DFT (r2SCAN) gives an N dangling bond (backed by two Si) with added F near the interface of Si3N4 on Si(001) (4.1 Å into the amorphous Si3N4 from interface 2) (remark: one site in one model; shallow levels aren't counted; a lower structure may be missing) a stable charge across the gap of Si of 0.00 e.